PrTiN2 in Pmmn by DFT (r2SCAN) -> shear modulus 96.6 GPa, Young's modulus 245 GPa
orthorhombic scandium telluride (ScTe2) in Immm by r²SCAN+rVV10 -> shear modulus 28 GPa, Young's modulus 73 GPa
orthorhombic Mg2GeSiN4 in Pmn21 by DFT (r2SCAN) -> shear modulus 93 GPa, Young's modulus 236 GPa
monoclinic Fe7Si4O16 in P21/c by r²SCAN+U -> shear modulus 61 GPa, Young's modulus 160 GPa